DFT results

* Co-Sn compound Co5Sn7 [I4mm], Fe_Co (9-fold site), 1 out of 15: DFT-PBEsol density of states within about 0.4 eV of the Fermi level 0.663 states/eV per atom
* Sr-Cu-Au-Sn compound Sr2Cu3AuSn4 [P1]: DFT-PBEsol density of states within about 0.4 eV of the Fermi level 0.380 states/eV per atom, energy of mixing from SrCu2Sn2 and SrAu2Sn2 in the C2/m structure -0.115 meV/atom
* Zr-Ir-Rh-In compound ZrIrRhIn [I-4m2], Rh_Zr[0], periodic cell with 32 atoms: BEEF-vdW density of states within about 0.4 eV of the Fermi level 0.384 states/eV per atom
* Zr3TiIn3Se8 (zirconium titanium indium selenide) [R-3m], Va_Zr[0], periodic cell with 30 atoms: DFT-PBEsol density of states within about 0.4 eV of the Fermi level 0.347 states/eV per atom
* Ca-Pd-Ga-Sn compound Ca2Pd4Ga3Sn [P-4m2], Sn_Pd[0] (site 2 of 3), periodic cell with 30 atoms: DFT-HSE06 density of states within about 0.4 eV of the Fermi level 0.363 states/eV per atom
* NiOsY2Si2Ge2 [Pm]: DFT-r2SCAN density of states within about 0.4 eV of the Fermi level 0.455 states/eV per atom, energy of mixing from Y2OsNiGe4 and Y2OsNiSi4 in the Amm2 structure 1.303 meV/atom
* Au-Cu-Bi compound Au5CuBi [P4/mmm]: MS-PBEl density of states within about 0.4 eV of the Fermi level 0.359 states/eV per atom
* Pt3S2Se2Te2 [Cm], Va_Te[0] (site 2 of 2), periodic cell with 36 atoms: rVV10 (remark: doubtful: it relaxed to a cell whose proportions differ from the given one's by over 8%) density of states within about 0.4 eV of the Fermi level 0.353 states/eV per atom
* Mg-Sc-Ni-Cu compound MgScNiCu [F-43m], Va_Cu[0], periodic cell with 32 atoms: DFT-r2SCAN density of states within about 0.4 eV of the Fermi level 0.642 states/eV per atom
* SnSi5C4Ge2 [Pmm2]: HSEsol density of states within about 0.4 eV of the Fermi level 0.082 states/eV per atom
* Sr4Al5Ga [Amm2]: DFT-HSE06 density of states within about 0.4 eV of the Fermi level 0.510 states/eV per atom
* Sc-Rh-Pt-Pd compound Sc4RhPt2Pd [R-3m], Al_Pt, 1 out of 8: DFT-PBEsol density of states within about 0.4 eV of the Fermi level 0.608 states/eV per atom
* VGe2 (vanadium germanide) [I4/mmm], O_i[0], periodic cell with 27 atoms: AM05 density of states within about 0.4 eV of the Fermi level 0.483 states/eV per atom
* OsO2Cl2, neutral Os-on-Cl antisite in a sheet, 20-atom cell: r2SCAN+SOC density of states within about 0.4 eV of the Fermi level 0.578 states/eV per atom
* Ga6In2N7Sb [Pm]: DFT-r2SCAN density of states within about 0.4 eV of the Fermi level 0.107 states/eV per atom
* Ta [Fd-3m]: HISS density of states within about 0.4 eV of the Fermi level 0.999 states/eV per atom
* SnHf2MoS8 (tin hafnium molybdenum sulfide) [C2/m]: DFT-PBEsol density of states within about 0.4 eV of the Fermi level 0.387 states/eV per atom
* Ti-Co-Ag-Al compound TiCoAgAl [P4mm], Va_Ag[0], periodic cell with 32 atoms: DFT-r2SCAN density of states within about 0.4 eV of the Fermi level 0.624 states/eV per atom, spin polarisation near the Fermi level 38.66 %, net spin moment of the cell 8.187 μB, largest spin moment on one atom 1.046 μB
* PtTaSe3Te [Cm], Nb_Ta, 25% Nb substitution: rVV10 density of states within about 0.4 eV of the Fermi level 0.505 states/eV per atom
* La5Pb3Se [P63/mcm], neutral Se interstitial, 36-atom cell: r2SCAN+SOC density of states within about 0.4 eV of the Fermi level 0.627 states/eV per atom
* Pd2AsTe [P21/c], Sn_As, 1 out of 8: DFT-HSE06 density of states within about 0.4 eV of the Fermi level 0.366 states/eV per atom
* ScNi2Si [P63/mmc], neutral Sc vacancy, 32-atom cell: DFT-r2SCAN density of states within about 0.4 eV of the Fermi level 0.523 states/eV per atom
* Mg-Y-Ir compound Mg3Y4Ir [P4/mmm]: HSE03 density of states within about 0.4 eV of the Fermi level 0.682 states/eV per atom
* YRh5SnP2 (yttrium rhodium tin phosphide) [P4/mmm], Ga_Sn, 1 out of 4: r2SCAN+SOC density of states within about 0.4 eV of the Fermi level 0.435 states/eV per atom
* Ta2NbB6 (tantalum niobium boride) [P-31m]: rMS-RPBEl density of states within about 0.4 eV of the Fermi level 0.317 states/eV per atom
* Sr-Ag-Ga compound Sr2AgGa3 [Fmmm], Zn_Ga (site 1 of 2), 1 out of 18: DFT-HSE06 density of states within about 0.4 eV of the Fermi level 0.473 states/eV per atom
* Zr3Zn2O [P4132]: DFT (LDA) density of states within about 0.4 eV of the Fermi level 0.751 states/eV per atom
* Mn-Ru-Fe-Al compound MnRuFeAl [R3m]: DFT-PBEsol (remark: doubtful: the average over energy may be far from the value at the Fermi level itself, and can even change the other way) density of states within about 0.4 eV of the Fermi level 0.604 states/eV per atom
* Mo-Mn-Cr-Fe compound Mo2Mn2CrFe [C2/m]: DFT-HSE06 density of states within about 0.4 eV of the Fermi level 0.822 states/eV per atom
* Ca3Zn4 [C2/m], In substituting for Zn (8-fold site), 1 in 20: r2SCAN+SOC density of states within about 0.4 eV of the Fermi level 0.628 states/eV per atom
* Hf-Pd-Ag compound HfPd2Ag [P4/mmm], Ta_Hf, 1 out of 8: DFT-HSE06 density of states within about 0.4 eV of the Fermi level 0.304 states/eV per atom
* MgLa4Zn3 [Pmmm], Ca substituting for La (next to 6 La, 2 Mg and 6 Zn), 1 in 16: DFT-HSE06 density of states within about 0.4 eV of the Fermi level 0.810 states/eV per atom